Computed values

Compound; Functional; Volume per atom [Å^3/atom]
rhombohedral BiAlO3; PBEsol; 11